Computed values

Compound & Space group & Theory & Result \\
\hline
TaSiC2 & P3m1 & DFT-PBEsol & volume 12 Å³ per atom \\
ZrMoN2 & R-3m & DFT-PBE & cell length a 3.195 Å; unit cell dimension c 15.03 Å; density 8.073 g/cm³; mean nearest-neighbour distance 2.226 Å \\